Computed values

When unstrained BaTiO3 (tetragonal, P4mm) is measured, the smallest direct gap is 3.05 eV (single crystal, 298 K, from k^2 extrapolation, optical absorption edge). When rhombohedral BaTiO3 (R3m) (+4.5% shear strain between [0001] and [11-20]) is calculated with GGA-PBEsol, the theoretical smallest direct gap is 2.837 eV.
We ran GGA-PBEsol on Ge1 Mg1 Na2 O4 (No. 12) (biaxially strained by +3% in the (001) plane, cell otherwise fixed) and found that its theoretical smallest direct gap is 2.487 eV.
When CsGaSeTe (Fmmm) is calculated with RPBE, the theoretical smallest direct gap is 1.876 eV.
When Bi1 Li6 P1 (No. 187) ((0001) biaxial strain, ε = -0.75%) is calculated with PBE0, the theoretical smallest direct gap is 2.307 eV.
When Cd2SnO4 (Pbam) is calculated with r²SCAN, the theoretical smallest direct gap is 1.084 eV.
We ran PBEsol0 on Au7 Li1 O4 (No. 12) and found that its theoretical smallest direct gap is 2.108 eV.
We ran GGA-PBEsol on aktashite (Cu6Hg3As4S12) and found that its theoretical smallest direct gap is 0.356 eV.
We ran HSE06@PBE on In2GaSe3 (C2/m) and found that its theoretical smallest direct gap is 1.661 eV.